When the ligand transfer F* + AlH(CH3)2 → H* + AlF(CH3)2, which hands H to a top Si atom (originally bonded to 3 O and 1 F) on α-cristobalite SiO2(101) with 4.9 F per nm² (1.63 nm² cell) is calculated with rev-vdW-DF2//r²SCAN+rVV10 (remark: r2SCAN+rVV10 missed its lab check on barriers; a higher saddle may lie on the way), the activation energy from the adsorbed state is 0.17 eV, the apparent activation barrier relative to the separated reactants is -0.25 eV, the backward barrier from the adsorbed product state is 0.72 eV and the overall barrier including desorption (largest rise from any state to a later one) is 0.40 eV.